First-principles data

dimerized Si(100)-(2×1) surface saturated with one H atom per dimer atom, reaction HfCp2Me2 → Hf(C5H5)2Me* + Me* (opening one of the surface's Si-Si bonds; HfCp2Me2 = bis(cyclopentadienyl)dimethylhafnium), 1.18 nm² of surface per supercell / r²SCAN+rVV10 / Hf–Si separation at the saddle point for the bond that forms 3.42 Å / C–Si separation at the saddle point for the bond that forms 2.25 Å / dTS(Hf–C) of the bond cleaved in the reaction 2.72 Å / Si-Si distance at the transition state, for a bond that the reaction breaks 2.39 Å / lower bound on the imaginary frequency along the reaction coordinate at the transition state 348 cm^-1